Computed values

Q: What does PBEsol give for Hg6S3Se2Te in P3m1 (remark: doubtful: two programs disagree under PBEsol)?
A: The cell volume per atom is 27.9 Å³ per atom.